DFT results

At the DFT-HSE06 level, an aluminum–carbon defect pair (Al<sub>Hf</sub>–C<sub>O</sub>) in ordered Hf<sub>0.5</sub>Zr<sub>0.5</sub>O<sub>2</sub> in Pc (modeled as an ordered alloy) (remark: the host may rearrange around C_O(+4)) shows an E<sub>b</sub> (positive if bound) for E<sub>F</sub> = E<sub>v</sub> + E<sub>g</sub>/2 of 2.82 eV.